{"compound": "IrSbSe", "space_group": "Pmn21", "method": "r²SCAN with spin-orbit coupling", "CBM spin splitting (r2SCAN) [meV]": 0.000, "r2SCAN spin splitting at the valence band maximum [meV]": 88, "αR (CBM, r2SCAN) [eV Å]": 0.05, "valley splitting at the valence band maximum (r2SCAN) [meV]": 0.000}
{"compound": "HgIn2Se4", "space_group": "I-4", "method": "r²SCAN with spin-orbit coupling", "CBM spin splitting (r2SCAN) [meV]": 0.000, "r2SCAN spin splitting at the valence band maximum [meV]": 0.000, "ΔSO (r2SCAN+SOC) [eV]": 0.354, "αR (CBM, r2SCAN) [eV Å]": 0.04, "r2SCAN-calculated Rashba SOC parameter α of the VB edge [eV Å]": 0.04}
{"compound": "SnPbNa2O3", "space_group": "R3", "method": "r²SCAN with spin-orbit coupling", "CBM spin splitting (r2SCAN) [meV]": 690, "single-axis spin fraction at the valence band edge in r²SCAN [%]": 50, "r2SCAN spin splitting at the valence band maximum [meV]": 40, "r2SCAN-calculated Rashba SOC parameter α of the VB edge [eV Å]": 0.69, "valley splitting at the valence band maximum (r2SCAN) [meV]": 0.000}
{"compound": "CH3NH3SnI3", "space_group": "R3m", "method": "r²SCAN with spin-orbit coupling", "CBM spin splitting (r2SCAN) [meV]": 3, "αR (CBM, r2SCAN) [eV Å]": 0.44, "uniaxial spin fraction at the CB edge (r2SCAN) [%]": 50, "overall single-axis fraction of the CBM spin texture (r2SCAN) [%]": 50, "valley splitting at the valence band maximum (r2SCAN) [meV]": 0.000}
{"compound": "NaMgSb", "space_group": "F-43m", "method": "r²SCAN with spin-orbit coupling", "CBM spin splitting (r2SCAN) [meV]": 0.000, "r2SCAN spin splitting at the valence band maximum [meV]": 0.000, "ΔSO (r2SCAN+SOC) [eV]": 0.603, "valley splitting at the valence band maximum (r2SCAN) [meV]": 0.000}
{"compound": "Na2KSb", "space_group": "Fm-3m", "method": "r²SCAN with spin-orbit coupling", "CBM spin splitting (r2SCAN) [meV]": 0.000, "r2SCAN spin splitting at the valence band maximum [meV]": 0.000, "ΔSO (r2SCAN+SOC) [eV]": 0.537, "r²SCAN linear spin-splitting constant α_CBM [eV Å]": 0.00, "r²SCAN linear spin-splitting constant α_VBM [eV Å]": 0.00}
{"compound": "Tl2PbGeI6", "space_group": "R3", "method": "r²SCAN with spin-orbit coupling", "CBM spin splitting (r2SCAN) [meV]": 43, "αR (CBM, r2SCAN) [eV Å]": 0.81, "uniaxial spin fraction at the CB edge (r2SCAN) [%]": 50, "overall single-axis fraction of the CBM spin texture (r2SCAN) [%]": 50, "valley splitting at the valence band maximum (r2SCAN) [meV]": 0.000}
{"compound": "LuNH3I3", "space_group": "Pm", "method": "r²SCAN with spin-orbit coupling", "CBM spin splitting (r2SCAN) [meV]": 3, "single-axis spin fraction at the valence band edge in r²SCAN [%]": 95, "r2SCAN spin splitting at the valence band maximum [meV]": 1, "αR (CBM, r2SCAN) [eV Å]": 0.04, "r2SCAN-calculated Rashba SOC parameter α of the VB edge [eV Å]": 0.08}